First-principles data

* hexagonal Hf$_{4}$InC$_{2}$Bi (space group P$\bar{6}$m2, no. 187): MACE-MPA-0 (machine-learned potential) E$_{form}$ -0.71 eV per atom
* monoclinic V$_{3}$SnO$_{8}$ (space group P2, no. 3): r²SCAN E$_{form}$ -2.44 eV per atom
* hexagonal MnFe$_{6}$Ge (space group P$\bar{6}$m2, no. 187): PBEsol (remark: doubtful) E$_{form}$ -0.06 eV per atom
* LaAg3O4 (space group Pm-3n): r²SCAN E$_{form}$ -1.24 eV per atom
* CaNiPt3S5O3 (space group Cm): PBEsol (remark: not the ground state; doubtful) E$_{form}$ -0.67 eV per atom
* monoclinic WGaP (space group C2, no. 5): MACE-MPA-0 (machine-learned potential) E$_{form}$ -0.06 eV per atom
* orthorhombic Sc$_{3}$CuO (space group Cmcm, no. 63): SOGGA (remark: doubtful: it includes the strain energy of another functional's geometry) E$_{form}$ -1.35 eV per atom
* tetragonal AuAlTiSe$_{4}$ (space group I$\bar{4}$, no. 82): r²SCAN E$_{form}$ -0.79 eV per atom
* tetragonal Nb$_{3}$Al$_{2}$ (space group P4/mbm, no. 127): WC (remark: doubtful: it includes the strain energy of another functional's geometry) E$_{form}$ -0.25 eV per atom
* trigonal Mn$_{2}$GeBr$_{6}$ (space group P$\bar{3}$1m, no. 162), ordered, space group P$\bar{3}$1m, 33% unlike pairs: rev-vdW-DF2 E$_{form}$ -0.91 eV per atom
* orthorhombic Li$_{2}$HgBr$_{4}$ (space group Ama2, no. 40): r2SCAN+SOC E$_{form}$ -1.31 eV per atom
* tetragonal CdZr$_{2}$Mo (space group P4/mmm, no. 123): revTPSS E$_{form}$ -0.13 eV per atom
* monoclinic W$_{4}$Te$_{3}$Se$_{5}$ (space group Cm, no. 8): PBEsol (remark: doubtful: it includes the strain energy of another functional's geometry) E$_{form}$ -0.33 eV per atom
* monoclinic MoSeTe (space group C2/m, no. 12): r2SCAN+D3(BJ) E$_{form}$ -0.50 eV per atom
* orthorhombic TiCoNiCu (space group Pmmm, no. 47): PBEsol E$_{form}$ -0.32 eV per atom
* rhombohedral Sn$_{2}$HfPbO$_{6}$ (space group R3, no. 146): r2SCAN+rVV10 E$_{form}$ -1.97 eV per atom
* CoBiS3 (space group C2/m): LDA (remark: doubtful: it includes the strain energy of another functional's geometry) E$_{form}$ -0.42 eV per atom
* monoclinic Au$_{2}$HgSiSSe$_{3}$ (space group Cm, no. 8): HSE06 (remark: doubtful: it relaxed to a cell whose proportions differ from the given one's by over 8%) E$_{form}$ -0.24 eV per atom
* monoclinic AlSeF (space group C2/m, no. 12): r²SCAN (remark: doubtful: it includes the strain energy of another functional's geometry) E$_{form}$ -2.11 eV per atom
* monoclinic CaTiN$_{2}$O$_{8}$ (space group C2/m, no. 12): HSE06 E$_{form}$ -1.21 eV per atom
* tetragonal La$_{5}$Zn$_{2}$Sn (space group I4/mcm, no. 140): PET-OMat-S (machine-learned potential) E$_{form}$ -0.38 eV per atom
* hexagonal CaPd$_{3}$Si$_{2}$ (space group P6/mmm, no. 191): LDA (remark: doubtful: it includes the strain energy of another functional's geometry) E$_{form}$ -0.79 eV per atom
* Ca2NdRuO6 (space group Fm-3m): r²SCAN (remark: doubtful: the cell isn't fully relaxed) E$_{form}$ -2.37 eV per atom
* orthorhombic Mn$_{5}$Ni$_{6}$Si (space group Immm, no. 71): MACE-MPA-0 (machine-learned potential) E$_{form}$ -0.17 eV per atom